First-principles data

TlInN2 (space group P3m1), +2% biaxial strain in the (10-10) plane by PBE → calculated band gap 0.0 eV